crystal	space group	method	electron effective mass [electron masses]
KNaPH	P3m1	DFT (LDA)	0.24